Calculated properties

[ωB97X-D3(BJ)] pre-reaction complex of the gas-phase ligand exchange IrF₆ + AlH₃ → IrHF₅ + AlH₂F, spin quartet (remark: a structure keeps a stray imaginary mode): Al-F distance (bond that the reaction forms) = 1.87 Å, Al-F Mayer bond order (bond that the reaction forms) = 0.57
[ωB97X-D3(BJ)] intermediate in the gas-phase formation of Hf(CH₃)F₃ and Al(CH₃)₂F from HfF₄ and Al(CH₃)₃ via ligand exchange, singlet state, old and new bonds both present: Al-F distance (bond that the reaction forms) = 1.80 Å, Al-F Mayer bond order (bond that the reaction forms) = 0.59
[ωB97X-D3(BJ)] product complex (PC) for the ligand exchange GaF₃(g) + Al(CH₃)₃(g) → Ga(CH₃)F₂(g) + Al(CH₃)₂F(g), S = 0: Al-F distance (bond that the reaction forms) = 1.83 Å, Al-F Mayer bond order (bond that the reaction forms) = 0.58
[ωB97X-D3(BJ)] gaseous AlF(OH)⁻, singlet, anion of: fluoro(hydroxo)aluminium: Al-F distance = 1.730 Å, Al-O distance = 1.786 Å, F-Al-O angle = 101 degrees
[ωB97X-D3(BJ)] gaseous AlF3(C2H4), name: (ethylene)trifluoroaluminium: Al-F distance (center to ligand) = 1.654 Å, Al-C distance (center to ligand) = 2.474 Å, smallest C2H4-Al-F angle = 96 degrees, largest C2H4-Al-F angle = 100 degrees, F-Al-F angle = 118 degrees
[ωB97X-D3(BJ)] intermediate in the gas-phase formation of InClF₂ and AlCl₂F from InF₃ and AlCl₃ via ligand exchange, singlet state, old and new bonds both present: Al-F distance (bond that the reaction forms) = 1.76 Å, Al-F Mayer bond order (bond that the reaction forms) = 0.75
[ωB97X-D3(BJ)] product complex (PC) for the ligand exchange TiF₄(g) + AlI₃(g) → TiF₃I(g) + AlFI₂(g), S = 0: Al-F distance (bond that the reaction forms) = 1.78 Å, Al-F Mayer bond order (bond that the reaction forms) = 0.66
[PBE0-D3(BJ)] gaseous AlF3: Al-F distance (centre to ligand) = 1.628 Å, intrinsic atomic orbital charge on the central Al = 1.81 e, Bader charge on the central Al = 2.57 e
[ωB97X-D3(BJ)] product complex (PC) for the ligand exchange NbF₅(g) + Al(C₂H₅)₃(g) → Nb(C₂H₅)F₄(g) + Al(C₂H₅)₂F(g), S = 0: Al-F distance (bond that the reaction forms) = 1.81 Å, Al-F Mayer bond order (bond that the reaction forms) = 0.56
[ωB97X-D3(BJ)] the reactant complex of the gas-phase silylation AlF3 + Si2H6 → Al(SiH3)F2 + SiH3F, singlet: Al-F distance (bond that the reaction breaks) = 1.66 Å, Al-F Mayer bond order (bond that the reaction breaks) = 1.06, Si-Si distance (bond that the reaction breaks) = 2.33 Å, Si-Si Mayer bond order (bond that the reaction breaks) = 0.93, Al-Si distance (bond that the reaction forms) = 2.93 Å, Al-Si Mayer bond order (bond that the reaction forms) = 0.17
[ωB97X-V] product complex (PC) for the ligand exchange RuF₅(g) + AlH₃(g) → RuHF₄(g) + AlH₂F(g), spin quartet (remark: a structure keeps a stray imaginary mode): Al-F distance (bond that the reaction forms) = 1.65 Å, Al-F Mayer bond order (bond that the reaction forms) = 1.11
[ωB97X-D3(BJ)] the reactant complex of the gas-phase ligand exchange AlF3 + Al(CH3)2Cl → AlClF2 + Al(CH3)2F, singlet: Al-F distance (bond that the reaction breaks) = 1.79 Å, Al-F Mayer bond order (bond that the reaction breaks) = 0.63, Al-Cl distance (bond that the reaction breaks) = 2.10 Å, Al-Cl Mayer bond order (bond that the reaction breaks) = 1.20, Al-Cl distance (bond that the reaction forms) = 3.97 Å, Al-Cl Mayer bond order (bond that the reaction forms) = 0.00
[ωB97X-D3(BJ)] product complex (PC) for the ligand exchange RhF₆(g) + Al(CH₃)₃(g) → Rh(CH₃)F₅(g) + Al(CH₃)₂F(g), spin quartet: Al-F distance (bond that the reaction forms) = 1.67 Å, Al-F Mayer bond order (bond that the reaction forms) = 1.08
[ωB97X-D3(BJ)] gaseous AlFCl2⁺, doublet, cation of: dichlorofluoroaluminium: Al-F distance = 1.602 Å, Al-Cl distance (center to ligand) = 2.109 Å, Cl-Al-Cl angle = 81 degrees, smallest Cl-Al-F angle = 139 degrees, largest Cl-Al-F angle = 140 degrees